Simulation summary

Task: estimate the DFT (r2SCAN) result for AgCu2Pb [F-43m].
Answer: calculated energy band gap 0.00 eV

Q: What does TPSS give for HfZr3O8 [Amm2] ((001) plane strained biaxially by -3%)?
A: The calculated energy band gap is 4.54 eV.